Calculated properties

amorphous ternary oxide containing gallium and zinc in a mole ratio of 1 to 1, O atom (neighbours Ga at 1.84 Å (which has 4 O), Ga at 1.86 Å (4 O), Ga at 1.94 Å (3 O); 3.18 Å from the defect) at an O vacancy (charge 0; the missing O was bonded to 2 Ga and 1 Zn; nearest metals Zn at 1.6 Å, Ga at 1.6 Å, Ga at 2.7 Å, Zn at 3.7 Å and Ga at 3.7 Å) | LAK with a full core hole on r2SCAN geometries (remark: such values missed their lab check; a learned potential made the glass) | ΔE_onset (O K-edge XAS, relative to the same atom without the defect) -0.40 eV | O K-edge XANES centroid shift (same atom, with defect minus without) 0.02 eV
am-InGaZnO4, O atom (of those within 4 Å) whose 1s level changes most at an O vacancy (charge +2) | r2SCAN with half a core hole (remark: such values missed their lab check; a learned potential made the glass; some sites include a lasting rearrangement of the glass) | average defect-induced shift in the oxygen K-edge absorption onset over the 7 sites with 1 In and 2 Ga bonded neighbours, each referenced to the same atom without the defect 0.07 eV | per-atom defect-induced shift of the O K-edge onset, averaged over the 8 O sites coordinated by 1 In, 1 Ga and 1 Zn -0.16 eV | per-atom defect-induced shift of the O K-edge onset, averaged over the 11 O sites coordinated by 1 In, 1 Ga and 2 Zn 0.03 eV